{"compound": "(100) tetragonal Pt2Ir2La2P3 surface", "space_group": "I-4m2, no. 119", "system": "film thickness 6.1 Å", "method": "r²SCAN", "specific surface energy [J/m2]": 1.56}
{"compound": "(110) tetragonal InPu surface", "space_group": "P4/mmm, no. 123", "system": "film thickness 6.6 Å", "method": "r²SCAN", "specific surface energy [J/m2]": 0.83}
{"compound": "(100) orthorhombic Hg4MgSeTe4 surface", "space_group": "Imm2, no. 44", "system": "film thickness 4.6 Å", "method": "AM05", "specific surface energy [J/m2]": 0.17}
{"compound": "(10-10) hexagonal Co3FeY2 surface", "space_group": "P63/mmc, no. 194", "system": "film thickness 4.4 Å", "method": "r²SCAN", "remark": "doubtful: it includes the strain energy of another functional's geometry", "specific surface energy [J/m2]": 1.22}
{"compound": "(10-10) rhombohedral ZnRh2Sr surface", "space_group": "R-3m, no. 166", "system": "film thickness 7.6 Å", "method": "PET-MAD-S 1.6 (machine-learned potential)", "specific surface energy [J/m2]": 1.46}
{"compound": "(010) orthorhombic PtNp surface", "space_group": "Cmcm, no. 63", "system": "film thickness 5.1 Å", "method": "rMS-RPBEl", "remark": "doubtful: it includes the strain energy of another functional's geometry", "specific surface energy [J/m2]": 1.04}
{"compound": "(100) monoclinic copper(II) hexafluorozirconate surface", "space_group": "C2/m, no. 12", "system": "film thickness 8.6 Å", "method": "SevenNet-0 (machine-learned potential)", "specific surface energy [J/m2]": 0.52}
{"compound": "(0001) rhombohedral Mn3C2 surface", "space_group": "R-3c, no. 167", "system": "film thickness 4.4 Å", "method": "r²SCAN", "specific surface energy [J/m2]": 2.29}